zinc-blende Si0.5Ge0.5; GW (G0W0 from PBE); calculated minimum direct band gap: 2.533 eV
Rb2CaZnF6 [P4/mmm]; HSE06@PBE; calculated minimum direct band gap: 8.059 eV
alpha-quartz GeO2 [P3221]; HSE06; calculated minimum direct band gap: 5.550 eV; vs observed: band gap 6.6 eV (hexagonal, quartz type)
orthorhombic CdAgPO4 [Cmcm, orthorhombic], -1% (001) biaxial strain; HSE06@PBE; calculated minimum direct band gap: 3.650 eV
stannite-type silver zinc tin sulfide, +2.4% (100) biaxial strain; GLLB-SC; calculated minimum direct band gap: 1.028 eV
Sb2SeTe2, ultrathin sheet, -0.75% uniaxial strain along the shortest lattice vector; PBEsol; calculated minimum direct band gap: 0.836 eV
orthorhombic ordered Ga0.25Al0.75As [Amm2, orthorhombic]; r2SCAN; calculated minimum direct band gap: 1.530 eV; vs observed: Ga0.25Al0.75As (alloy, F-43m): smallest direct gap 2.42 eV (300 K, Schottky barrier photoresponse)
orthorhombic SbBiO4 [Cmcm, orthorhombic], at the lattice parameters of ReBiO4; rSCAN; calculated minimum direct band gap: 3.159 eV
monoclinic ordered Hf0.5Ti0.5O2 [Pc, monoclinic]; WC; calculated minimum direct band gap: 2.911 eV
monoclinic In2GaAlN4 [Cm, monoclinic]; GW (G0W0 from PBE); calculated minimum direct band gap: 1.349 eV
Au2NaClBr2 [P3m1], at 1 GPa; HSE03; calculated minimum direct band gap: 0.848 eV
GaAlN2 [P3m1], on the lattice of InAlN2; HSE06; calculated minimum direct band gap: 2.504 eV